First-principles data

r2SCAN+rVV10 gives the reaction GeH3SiH3(g) → GeH2SiH3* + H* (dissociative adsorption) at two bonded surface atoms (bare Ge and bare Ge) on otherwise H-covered Ge(110) (1.36 nm² cell) a length of the new Ge-Ge bond in the product of 2.45 Å and a length of the new H-Ge bond in the product of 1.54 Å.